Calculated properties

gaseous MoCl(NCMe)⁻, quintet, rearranged, anion of: (acetonitrile)chloromolybdenum; ωB97M-V//ωB97X-D3(BJ) (remark: the singlet is spin-contaminated, so the true gap may differ much); electronic energy of the singlet state with respect to the quintet state: 0.58 eV